DFT (LDA) predicts that KNa2P [Fm-3m] has a CBM effective mass of 0.13 m_e.
r2SCAN+D3(BJ) predicts that KNaLi2Se2 [P4mm] has a CBM effective mass of 0.29 m_e.
r2SCAN+D4 gives Sr2SiF8 [C2/m] a CBM effective mass of 0.57 m_e.
DFT (LDA) gives La3YO4Br2I2 [I4mm] a CBM effective mass of 0.74 m_e.
DFT (r2SCAN) predicts that Ge4TeSeS4 [P1] (remark: doubtful) has a CBM effective mass of 1.44 m_e.
DFT-PBEsol predicts that CdB2GeO6 [R-3] has a CBM effective mass of 0.48 m_e.
mTASK predicts that Al3PAs2 [P3m1] has a CBM effective mass of 0.31 m_e.
revTPSS predicts that GaAl4As5 [I-4] (remark: doubtful) has a CBM effective mass of 0.31 m_e.
DFT (r2SCAN) gives Cd5SSeTe3 [R3m] a CBM effective mass of 0.10 m_e.
DFT-PBEsol gives ScGa4N5 [I-4m2] a CBM effective mass of 0.21 m_e.
PBEsol+D3 predicts that Cs2AuH5 [I4mm] has a CBM effective mass of 0.70 m_e.
DFT (r2SCAN) gives TaSbO5 [P4/n] a CBM effective mass of 0.54 m_e.
optB88-vdW predicts that Cu2HOCl [P4mm] (remark: doubtful: the gap is so narrow that the bands may be inverted) has a CBM effective mass of 0.46 m_e.
optPBE-vdW gives LiTiRuAs [F-43m] a CBM effective mass of 0.41 m_e.
TM predicts that CdHgZn2S4 [P3m1] has a CBM effective mass of 0.13 m_e.
DFT (LDA) gives Zn2SeTe [Pmn21] a CBM effective mass of 0.07 m_e.
GLLB-SC gives BeCd3STe3 [P3m1] a CBM effective mass of 0.14 m_e.
HSEsol gives MgHgS2 [Pmc21] a CBM effective mass of 0.19 m_e.
DFT (r2SCAN) predicts that Sc5C3N [P63mc] (remark: doubtful: the gap is so narrow that the bands may be inverted) has a CBM effective mass of 0.98 m_e.
hybrid DFT (HSE06) predicts that KMg2Cd2P3 [R-3m] (remark: doubtful) has a CBM effective mass of 0.14 m_e.
DFT (r2SCAN) gives Ag3VS3Se [R3m] (remark: doubtful) a CBM effective mass of 3.98 m_e.
DFT-PBEsol predicts that La6IrO12 [R-3] (remark: doubtful) has a CBM effective mass of 3.03 m_e.
HISS gives Cs2PdF3Cl [Amm2] (remark: doubtful) a CBM effective mass of 2.31 m_e.
WC predicts that NaPtO6I [P312] has a CBM effective mass of 1.14 m_e.
DFT-PBEsol predicts that K2NaNbSe4 [I-42m] has a CBM effective mass of 0.80 m_e.
DFT (LDA) predicts that Ga2AlB2As5 [R3m] (remark: doubtful: the gap is so narrow that the bands may be inverted) has a CBM effective mass of 0.22 m_e.
DFT-PBEsol gives Cd3Sn2ZnO6 [C2] a CBM effective mass of 1.08 m_e.
DFT (r2SCAN) gives CaAl2Se3S [Ccc2] (remark: doubtful) a CBM effective mass of 0.48 m_e.
WC predicts that Ba2AgP [R3m] has a CBM effective mass of 0.38 m_e.
mTASK gives Au2HgSiS2Se2 [Fmm2] a CBM effective mass of 0.11 m_e.
rSCAN gives K2InGaH4 [Amm2] a CBM effective mass of 0.14 m_e.
DFT (r2SCAN) gives Ga2SiO5 [Pnnm] a CBM effective mass of 0.37 m_e.